First-principles data

* L12 Ag₃In, Sn_In, 1 in 8: r2SCAN+rVV10 (remark: doubtful) N(E) within ~0.4 eV of EF 0.304 states/eV per atom
* ordered Sn₀.₅Ge₀.₅Se, freestanding sheet: DFT (PBE) (remark: doubtful) CBM depth below vacuum 3.72 eV
* trigonal SnPb₂SeTe₂ [P-3m1, #164], (11-20) surface plane, 8.9 Å film: WC (remark: doubtful: it includes the strain energy of another functional's geometry) γ_surf 0.40 J/m²
* low-temperature Ni₃Sn₂, (100) surface plane, 3.5 Å film: r2SCAN meta-GGA workfunction 4.36 eV
* orthorhombic YTaSi₂ [Pmc2₁, #26]: MACE-MPA-0 (machine-learned potential) formation energy per atom -0.53 eV/atom
* Sc3InN4 [I4/mmm], Al substituting for In, 1 in 4: DFT (PBE) unit cell dimension a 4.532 Å, lattice parameter c 9.083 Å, average distance from the impurity site to the 6 nearest atoms 2.175 Å, ΔV/V (per-atom volumes) -2.269 %
* tetragonal LaPd₂Ge₂ [I4/mmm, #139]: DFT (PBE) N(E) within ~0.2 eV of EF 0.523 states/eV per atom
* phenacite-type germanium nitride, (0001) surface plane, 7.7 Å film: DFT (PBE) CBM depth below vacuum 5.29 eV
* trigonal Si₂CGe [P3m1, #156], (11-20) surface plane, 8.7 Å film: PBE+D3(BJ) CBM depth below vacuum 4.43 eV
* tetragonal PtCu₂ [I4/mmm, #139], neutral Pt_Cu, 27-atom cell: r2SCAN meta-GGA N(E) within ~0.4 eV of EF 0.445 states/eV per atom
* tetragonal ordered Sc₀.₅In₀.₅N [P4/mmm, #123], (110) surface plane, 9.1 Å film: DFT-LDA (remark: doubtful: it includes the strain energy of another functional's geometry) γ_surf 1.19 J/m²
* Ti2SiGe [P-6m2], (010) surface, 7.0 Å film: PET-OMat-S (machine-learned potential) γ_surf 1.37 J/m²
* monoclinic ordered Si₀.₅Ge₂.₅N₄ [Pm, #6], neutral V_Ge (site 1 of 5), 28-atom cell: DFT (PBE) calculated max. energy gap near EF 1.439 eV, calculated HOMO-LUMO energy gap ΔEHL 0.000 eV
* monoclinic Mg₅ZnO₆ [C2/m, #12], neutral V_Mg (site 1 of 3), 24-atom cell: r2SCAN meta-GGA total magnetization of the cell 2 Bohr magnetons, largest single-site spin moment (m_max) 0.264 Bohr magnetons
* hexagonal Pd₄ZrSi [P-6, #174]: PET-OMAD-S (machine-learned potential) G_Hill 37.96 GPa, Young's modulus E in the Hill approximation 106.2 GPa, C11 240.3 GPa, C12 166.6 GPa, C13 151.5 GPa, C33 180.2 GPa
* h-TiAl₂, (010) surface plane, 12.2 Å film: DFT (PBE) N(E) within ~0.2 eV of EF 0.479 states/eV per atom
* rhombohedral BiAlO₃ [R3c, #161], (11-20) surface plane, 5.4 Å film: DFT (PBEsol) CBM depth below vacuum 2.74 eV
* fluorite-type cobalt disilicide, (111) surface plane, 9.2 Å film: DFT-LDA average distance from each atom to its closest neighbor 2.277 Å, separation of the film's two opposite outermost atomic planes 7.567 Å, shortest interatomic distance d_min 2.263 Å
* trigonal Ga₂AlPAs₂ [P3m1, #156], (11-20) surface plane, 4.0 Å film: DFT (PBE) γ_surf 0.51 J/m²
* trigonal ordered W₀.₂₅Mo₀.₇₅SSe [P3m1, #156], neutral V_Mo (site 1 of 3), 36-atom cell: r2SCAN+D3(BJ) (remark: doubtful) total magnetization of the cell 0.160 Bohr magnetons, largest single-site spin moment (m_max) 0.084 Bohr magnetons
* Ge (germanium), (111) surface plane, 16.4 Å film, hydrogen-capped: DFT (PBE) γ (relative to bulk and molecular H₂) 0.311 J/m²
* rhombohedral Ta₂VB₆ [R-3m, #166], Mo_V, 1 in 4: DFT (PBE) N(E) within ~0.4 eV of EF 0.408 states/eV per atom
* orthorhombic ordered WS₀.₅Se₁.₅ [Pmc2₁, #26]: HSE06@PBE calculated Eg 1.39 eV
* orthorhombic ordered BiOBr₀.₅Cl₀.₅ [Imma, #74]: PBE+D3(BJ) volume 19.9 Å³/atom